First-principles data

| formula | symmetry | functional | bulk modulus [GPa] |
|---|---|---|---|
| Ti2FeZn2 intermetallic | I4/mmm | DFT-r2SCAN | 118 |
| Y2TaAlC2 | P63/mmc | DFT-r2SCAN | 120 |
| rubidium platinum selenide (Rb2PtSe2) | Immm | r2SCAN+rVV10 | 35 |
| bismuth oxide (Bi2O5) | C2/c | r2SCAN+rVV10 | 112 |
| Ba2La8Al2As2O3 | I4/mmm | r2SCAN+rVV10 | 64 |
| iron aluminum silicide (Fe5AlSi4) | P4/mmm | DFT-r2SCAN | 258 |
| zinc beryllium sulfide (Zn3BeS4) | I-42m | r2SCAN+rVV10 | 85 |
| Fe20Ga3B6 | Fm-3m | DFT-r2SCAN | 178 |